Task: estimate the DFT-LDA result for ordered Zr0.25Ti0.75O2 (C2/m, monoclinic) (at 6 GPa).
Answer: atomic volume 10.4 Å³/atom